DFT results

Q: What does HSE12 give for the (010) surface of Fe2Pt2PdNi (Cm) (5.7 Å film) (remark: doubtful: it includes the strain energy of another functional's geometry)?
A: The surface energy per unit area is 1.77 J/m^2.

Q: What does optB88-vdW give for the (010) pyrite palladium diselenide surface (9.0 Å thick film) (remark: doubtful: it includes the strain energy of another functional's geometry)?
A: The surface energy per unit area is 0.34 J/m^2.

Task: estimate the DFT-r2SCAN result for the (110) RuIr8 surface (I4/mmm) (17.2 Å thick film).
Answer: surface energy per unit area 3.10 J/m^2

Q: What does DFT-HSE06 give for the (001) Ti4NiAl7 surface (Immm) (6.0 Å thick film) (remark: doubtful: it includes the strain energy of another functional's geometry)?
A: The surface energy per unit area is 1.93 J/m^2.

Q: What does vdW-DF-cx give for the (001) PdCu2 surface (I4/mmm) (13.4 Å thick film) (remark: doubtful: it includes the strain energy of another functional's geometry)?
A: The surface energy per unit area is 2.24 J/m^2.

Task: estimate the DFT-r2SCAN result for the (110) neptunium diantimonide surface (Cmce) (4.3 Å thick film) (remark: doubtful: it includes the strain energy of another functional's geometry).
Answer: surface energy per unit area 0.44 J/m^2

Q: What does DFT-r2SCAN give for the (100) CaZn2AlSi surface (I-4m2) (6.0 Å thick film)?
A: The surface energy per unit area is 1.05 J/m^2.

Q: What does DFT-HSE06 give for the (101) VRu3Ge2 surface (P4/mmm) (11.3 Å thick film) (remark: doubtful: it includes the strain energy of another functional's geometry)?
A: The surface energy per unit area is 2.47 J/m^2.

Task: estimate the DFT-HSE06 result for the (100) MnFe2Ni3 surface (P4/nmm) (5.2 Å thick film) (remark: doubtful: it includes the strain energy of another functional's geometry).
Answer: surface energy per unit area 1.59 J/m^2

Q: What does vdW-DF3-opt1 give for the (11-20) LaNiCu2 surface (R3m) (6.2 Å thick film) (remark: doubtful: it includes the strain energy of another functional's geometry)?
A: The surface energy per unit area is 1.47 J/m^2.

Q: What does PET-MAD-S 1.6 (machine-learned potential) give for the (100) surface of AgZn2GaS4 (I-42m) (5.5 Å film)?
A: The surface energy per unit area is 0.75 J/m^2.

Task: estimate the rev-vdW-DF2 result for the (100) Cu2HfS3 surface (P2_1/m) (18.1 Å thick film) (remark: doubtful: it includes the strain energy of another functional's geometry).
Answer: surface energy per unit area 0.43 J/m^2

Q: What does PET-MAD-S 1.6 (machine-learned potential) give for the (110) surface of Mg4AgGa5 (P4/mmm) (8.4 Å film)?
A: The surface energy per unit area is 0.72 J/m^2.

Task: estimate the PET-OMat-S (machine-learned potential) result for the (100) Cu2InAlSe4 surface (I-42m) (8.5 Å thick film).
Answer: surface energy per unit area 0.60 J/m^2

Task: estimate the DFT-r2SCAN result for the (11-20) Sn2Si7C surface (R3m) (7.7 Å thick film).
Answer: surface energy per unit area 1.32 J/m^2

Task: estimate the vdW-DF2 result for the (110) CaLa4Zn5 surface (P4/mmm) (10.4 Å thick film) (remark: doubtful: it includes the strain energy of another functional's geometry).
Answer: surface energy per unit area 0.67 J/m^2

Q: What does HSE03+SOC give for the (110) Sc2HfIn surface (P4/mmm) (6.9 Å thick film) (remark: doubtful: it includes the strain energy of another functional's geometry)?
A: The surface energy per unit area is 1.31 J/m^2.

Q: What does HSE03 give for the (100) La4In2O surface (I4/mmm) (9.8 Å thick film) (remark: doubtful: it includes the strain energy of another functional's geometry)?
A: The surface energy per unit area is 0.85 J/m^2.

Q: What does r²SCAN+rVV10 give for the (010) double perovskite La2NiRuO6 surface (11.3 Å thick film) (remark: doubtful: it includes the strain energy of another functional's geometry)?
A: The surface energy per unit area is 1.60 J/m^2.

Task: estimate the DFT-PBEsol result for the (010) MgZr3Pt2PdIn2 surface (Amm2) (6.5 Å thick film).
Answer: surface energy per unit area 1.84 J/m^2

Q: What does DFT-PBEsol give for the (001) Nb6Mo5Mn surface (Immm) (13.4 Å thick film)?
A: The surface energy per unit area is 2.88 J/m^2.

Q: What does DFT-HSE06 give for the (001) surface of Ti3CuGa3 (C2/m) (13.4 Å film) (remark: doubtful: it includes the strain energy of another functional's geometry)?
A: The surface energy per unit area is 1.84 J/m^2.

Q: What does DFT (LDA) give for the (100) MgAg2Cu surface (I-4m2) (3.9 Å thick film) (remark: doubtful: it includes the strain energy of another functional's geometry)?
A: The surface energy per unit area is 1.26 J/m^2.

Task: estimate the DFT-PBEsol result for the (001) CsZnBr3 surface (C2/m) (11.6 Å thick film).
Answer: surface energy per unit area 0.05 J/m^2